DFT results

compound; space group; case; theory; remark; result
the reaction (CH3)3CNH2* → CH3C(CH3)CH3* + NH2* on Hf/N-terminated HfN(100); -; -; optB88-vdW//rev-vdW-DF2; not checked against measurements; reaction energy with each species adsorbed separately -0.92 eV
NiCl2(10-14); -; ligand transfer Cl* + SiI(CH3)3 → I* + SiCl(CH3)3, which hands I to a top Ni atom (originally bonded to 5 Cl), 1.44 nm² cell; HSE06-D3(BJ)//r2SCAN+rVV10; "r2SCAN+rVV10 missed its lab check on barriers; includes a rearrangement after desorption"; overall activation barrier including product desorption (maximum energy increase from any state to a subsequent one) 1.11 eV
In-Ga-Zn oxide (amorphous, 1:1:2 metal atomic ratio); -; "O atom (bonded to 2 In and 2 Zn; 2.60 Å from the defect) at interstitial H (charge -1; as a hydroxyl; nearest metals Zn at 2.4 Å, Zn at 2.4 Å, Zn at 2.5 Å, Zn at 2.8 Å and In at 2.9 Å)"; LAK on r2SCAN geometries; "such values missed their lab check; a learned potential made the glass; it may ionize in a larger cell; metals trap two of the electrons, and in HSE06 such forms are almost never as stable as charge +1; includes a lasting rearrangement of the glass"; ¹⁷O quadrupole coupling C_Q (eQV_zz/h) 2.52 MHz
substitutional Ag at the Ni site 5.0 Å below the Ni/Si-terminated NiSi(010) surface; -; cell edges b₀ < a₀ < c₀; rev-vdW-DF2; -; "height of the silver atom over the uppermost atoms of the pristine surface -4.92 Å; deviation of the silver atom from the regular lattice position 0.07 Å; shortest Ag–Si distance 2.43 Å; shortest Ag–Ni distance 2.68 Å; net Bader charge of Ag -0.48 e; greatest distance moved by a host atom 0.22 Å"
diffusion of the interstitial N along the coherent interface of C54 TiSi2(001) with O-terminated α-quartz SiO2(0001); -; surface cells 1:1, twist θ = 0.1°, ε(SiO2) = -2.9% and -3.4%, a < b < c; RPBE; "the same calculation in r2SCAN missed its lab check; an idealized interface"; "barrier height for diffusive migration along [110] 2.16 eV; E_a for in-plane migration perpendicular to [110] 1.97 eV; minimum migration barrier over directions, relative to the bulk value 1.14 eV; migration barrier in the easiest direction minus the bulk's, plus the segregation energy -1.11 eV"
β-gallia; -; silicon-beryllium pair (Si_{Ga}–Be_{Ga}), charge +1, spin 1/2, on the Ga site with 4 O at a mean 1.84 Å and the Ga site with 4 O at a mean 1.84 Å, about Cs symmetry, nucleus: O with 1 Be at 2.04 Å and 2 Ga at 2.06 Å, with the most spin; PBEsol on HSE06 geometries; -; "isotropic ¹⁷O HFCC -26.1 MHz; ¹⁷O anisotropic hfi parameter (A∥ − a)/2 -96.0 MHz; eQV_zz/h at the ¹⁷O nucleus -8.53 MHz; Voronoi spin population of the atom 0.664 electrons"
zircon-type ZrSiO4; -; yttrium-yttrium pair (Y_{Zr}–Y_{Zr}), most stable geometry for each charge state; DFT-HSE06; "the pair may not be bound; not checked against measurements"; "variation in defect formation energy with Fermi level at the top of the valence band, charge state -2, isotropic volume change of -1.5% 377 meV; variation in defect formation energy with Fermi level at the top of the valence band, charge state -2, isotropic volume change of +1.5% -375 meV; E_form(ε_biax = -2%) − E_form(ε_biax = 0), (001) plane, q = -2, E_F = E_V 653 meV; E_form(ε_biax = +2%) − E_form(ε_biax = 0), (001) plane, q = -2, E_F = E_V -598 meV; strain-induced shift in formation energy for the lowest-energy defect orientation, uniaxial stress along [100], -1% strain, q = -2, E_F = E_VBM 151 meV; strain-induced shift in formation energy for the lowest-energy defect orientation, uniaxial stress along [100], +1% strain, q = -2, E_F = E_VBM -146 meV"
w-aluminium nitride; -; vacancy-silicon pair (v_{Al}–Si_{Al}), charge 0, spin 1, about C1 symmetry, nucleus: Al with 4 N at 1.87 to 1.89 Å, 1.89 Å from the atom with the most spin; DD-PBE0 on HSE06 geometries; -; "²⁷Al quadrupolar coupling constant 3.80 MHz; Voronoi spin population of the atom 0.004 electrons"
α-cristobalite SiO2(101) with 4.9 single silanols per nm²; -; "band of the O-H stretch of weakly hydrogen-bonded OH bonded to Si (the lower in wavenumber of 2 such; 2 modes per cell) at the reacting site before the step O-H* + HfCp2Me2 → O-Hf(C5H5)2Me* + CH4, 1.6 nm² cell"; DFT-PBEsol; -; mean bond distance of the stretching bonds 0.985 Å
indium zinc oxide (amorphous, 1 In per 5 Zn); -; "O atom (bonded to 4 Zn; 3.31 Å from the defect) at an O vacancy holding two H (charge 0; as two H on metals; the missing O was bonded to 4 Zn; nearest metals Zn at 1.7 Å, Zn at 2.0 Å, Zn at 2.1 Å, Zn at 2.6 Å and In at 3.1 Å)"; LAK on r2SCAN geometries; "such values missed their lab check; a learned potential made the glass"; ¹⁷O quadrupole coupling C_Q (eQV_zz/h) 2.46 MHz
TiAl3; I4/mmm; He trapped at a vacancy of Al, the lowest of the inequivalent Al sites, He next to 4 Ti and 8 Al, including the vacancy's formation, He taken from He gas, removed Al referred to the pure element; DFT-r2SCAN; not checked against measurements; "solution energy without ZPE correction 3.48 eV; ZPE-corrected solution energy 3.54 eV"
reaction Zr(CH3O)(MeCp)2* → Zr(MeCp)2* + CH3O* on Si-terminated ZrSi2(021) (axes c < a < b); -; -; harmonic transition-state theory on RPBE//rev-vdW-DF2; "the barrier may be far too high, as the top wasn't joined to the reactant; no saddle, as the path falls straight to the products"; "log₁₀ of the forward rate constant k_f (s⁻¹) at 200 °C 1.6; log₁₀ of the forward rate constant k_f (s⁻¹) at 300 °C 3.5; log₁₀ of the forward rate constant k_f (s⁻¹) at 400 °C 4.9; base-10 logarithm of the per-site reverse rate constant in s⁻¹ at 300 °C and unit coverages -2.5"
clean (110)-oriented AlAs surface; -; neutral Sb atom on As's site, lateral cell area of 1.36 nm²; ωB97M-V//r2SCAN+rVV10; r2SCAN+rVV10 missed its lab check; "segregation energy from the sixth atomic layer to the top atomic layer, negative if favourable -0.40 eV; E_seg(6→2), negative = favourable -0.05 eV; segregation energy from the sixth atomic layer to the third atomic layer, negative if favourable -0.10 eV; segregation energy to the 4th atomic layer from the 6th (negative = energetically favored) -0.01 eV"
monoclinic HfO2(-111) fluorinated to 18.3 F atoms/nm²; -; "surface Hf atom (bonded to 3 O and 4 F, and to O of the adsorbate; 2.1 Å below the adsorbate-free surface's top heavy atom) beside intact adsorbed CF3COOH, adsorbate coverage of 0.76 per nm²"; PBEsol ΔSCF on r2SCAN+rVV10 geometries; "its lab check passed, but had no case like this; the surface is metastable, as it has a lower form; its calibration, in a metal, may not carry over; a bond of the surface opens; less sure for a transition metal in a compound"; E_B(Hf 4f7/2) (adsorbate-free surface E_vac = 0, calibrated to one experimental line) 24.32 eV
C_Ga substitutional defect near the Si3N4/GaN interface, polar-face model; -; 0.5 Å deep in GaN, interface 1, Ga-face (0001) GaN/Si3N4; TASK; "one site in one model; one charge is only metastable; includes a wider rearrangement of the stack; the same calculation in HSE06 missed its lab check"; "(-1/-2) charge transition level above the VBM of GaN 3.45 eV; (-1/-3) charge transition level above the VBM of GaN 3.57 eV; (-2/-3) charge transition level above the VBM of GaN 3.69 eV"
HfSiO4 (hafnium orthosilicate); I41/amd, #141; silicon-fluorine pair (Si_{Hf}–F_{O}), charge 0, spin 1/2, about C1 symmetry, nucleus: O with 1 Si at 1.60 Å and 1 Hf at 2.15 Å, 2.45 Å from the atom with the most spin; r2SCAN on HSE06 geometries; -; "eQV_zz/h at the ¹⁷O nucleus 2.44 MHz; Voronoi spin population of the atom 0.064 electrons"
amorphous In-Ga oxide (In:Ga = 2:1); -; "In atom (bonded to 5 O and 1 H; to 6 O without the defect; 2.06 Å from the defect) at an O vacancy holding two H (charge 0; as two H on metals; the missing O was bonded to 1 In and 2 Ga; nearest metals Ga at 1.9 Å, Ga at 2.0 Å, In at 2.5 Å, In at 3.1 Å and In at 3.3 Å)"; HSE06 on r2SCAN geometries; "such values missed their lab check, which had only other elements; a learned potential made the glass"; C_Q(¹¹⁵In) 108 MHz
fluorine-passivated Si(100)-2×1 surface with a single F on every dimer atom; -; "Si atom (in H8NSi3; bonded to 2 H and N, and to F of the surface) of reacted trisilylamine (split into FH8NSi3 (with F from the slab, with no bond to the surface) and H (on Si)), adsorbate coverage of 0.85 per nm²"; r2SCAN ΔSCF on r2SCAN+rVV10 geometries; "not checked against measurements; other products may be lower"; "Si 2p3/2 binding energy shift relative to Si bonded to 3 H and N in gas-phase SiH3(NSi2H6) 0.55 eV; initial-state Si 2p3/2 CLS vs. Si bonded to 3 H and N in gas-phase SiH3(NSi2H6) 1.54 eV; final-state effect on the silicon 2p3/2 binding-energy shift relative to silicon bonded to 3 H and N in gas-phase SiH3(NSi2H6) -0.99 eV"
BAs (F-43m) with C on 1.56% of the As sites (5.7×10²⁰ cm⁻³); -; periodic array of neutral dopants, at the undoped r2SCAN lattice, no spin-orbit coupling; LAK on r2SCAN geometries; not checked against measurements; "depth of the Fermi level below the VBM 0.244 eV; E_C − E_F 1.952 eV"
reaction Al(N(CH3)2)2(CH3O)* → Al(N(CH3)2)(CH3O)* + N(CH3)2* on Al-terminated D023-ZrAl3(110); -; -; RPBE//rev-vdW-DF2; -; "activation barrier relative to the adsorbed reactant 0.64 eV; apparent activation barrier, referenced to the gas-phase reactant -1.13 eV"
La/Sc co-substituted Sr4Ti3O10 (Ruddlesden-Popper phase, 2 La replacing Sr and 2 Sc replacing Ti in 2 f.u.); -; minimum-energy arrangement found, unstressed, space group P1, Ruddlesden-Popper parent axes a ≤ b; DFT-PBEsol; "not checked against measurements; the Ruddlesden-Popper cell can't hold tilts that may lower it; includes local shifts around the defects"; "average Ti polar off-centering along a 0.015 Å; average polar displacement of Ti along b 0.018 Å; average polar displacement of Ti along c 0.027 Å"
the gas-phase abstraction Ti(CH3)Cl3 + CH3 → Ti(CH2)Cl3 + CH4; -; -; transition-state theory with Eckart tunneling on r2SCAN-D4//ωB97X-D3(BJ); not checked against measurements; "common logarithm of the high-pressure limiting rate coefficient in cm³ molecule⁻¹ s⁻¹ at 100 °C -14.9; common logarithm of the high-pressure limiting rate coefficient in cm³ molecule⁻¹ s⁻¹ at 200 °C -14.6; common logarithm of the high-pressure limiting rate coefficient in cm³ molecule⁻¹ s⁻¹ at 300 °C -14.3; common logarithm of the high-pressure limiting rate coefficient in cm³ molecule⁻¹ s⁻¹ at 400 °C -14.1"
fluorinated bixbyite In2O3(111), with 10.1 F per nm²; -; recoil ejection of O from the surface, 1.78 nm² slab at 0 K, O launched along the outward normal from 2.36 Å below the top atom, 4 bonds to substrate In; RPBE on r2SCAN geometries; not checked against measurements; energy to remove a neutral O atom to infinity without relaxation 5.93 eV
aqueous species La(C2O4)2(H2O)4⁻; -; "dodecahedral, singlet, ligand bound by 4 carboxyl O; ligand, in any protonation state: oxalate"; ωB97M-V/SMD//B3LYP-D4 with 12 explicit outer waters; -; total outer-water charge (IAO) -0.10 e